Calculated properties

An inhibitor layer of butylsilane (bound by SiH3(nBu) → SiC4H11* + ½ H2) on pristine TiN(100) (1.78 nm² cell) was studied in optB88-vdW//r²SCAN+rVV10 (remark: r2SCAN+rVV10 missed its lab check on layers' densities and losses), where its reaction energy per added molecule (from 0 to 0.6 per nm²) equals -0.68 eV, its reaction energy per added molecule (from 0.6 to 1.1 per nm²) equals -0.88 eV, its reaction energy per added molecule (from 1.1 to 1.7 per nm²) equals -0.96 eV and its reaction energy per added molecule (from 1.7 to 2.2 per nm²) equals -0.91 eV. Within RPBE//r²SCAN+rVV10, the reaction O-Hf(C5H5)(NMe2)2* + H2O → O-Hf(C5H5)(NMe2)(OH)* + HNMe2 (co-reactant's ligand exchange; following O-H* + HfCp(NMe2)3 → O-Hf(C5H5)(NMe2)2* + HNMe2; the grafted Hf is bonded to one O and one OH of the surface) on hydroxylated hexagonal-phase La₂O₃ (0001) (OH coverage = 10.0 nm⁻²) (1.20 nm² cell) (remark: not checked against measurements) is found to have an adsorption energy before reaction (negative if bound) of -0.32 eV and a reaction energy (from the separated reactants to the adsorbed products, before desorption) of -0.06 eV.